| compound | symmetry | case | functional | computed energy band gap [eV] |
|---|---|---|---|---|
| Zr6In2N | P4/mmm | +1% [110] uniaxial strain, lateral dimensions fixed | WC | 0.00 |